Calculated properties

With r2SCAN+rVV10, we obtain for a free-standing (100) slab of polar orthorhombic (Pca21) Hf₀.₅Zr₀.₅O₂ with 6 cation layers ([001] polar axis, Hf and Zr on alternating atomic planes, H₂O adsorbed on both surfaces at 2 per 26 Å² each) (remark: not checked against measurements; sensitive to the arrangement of H) a ΔE_vac (P+ surface minus P− surface) of 0.08 eV and a change in ionization potential relative to the bare film (from the bulk VBM, averaged over both surfaces) of -1.84 eV.
With r2SCAN on r2SCAN+rVV10 geometries, we obtain for a free-standing (111) film of 5 cation layers cut from polar orthorhombic (Pca21) HfO2 (polar axis c, with 1 HF taken up on each face per 45 Å² cell) (remark: not checked against measurements; sensitive to the arrangement of H) a ΔE_vac (P+ surface minus P− surface) of -2.20 eV.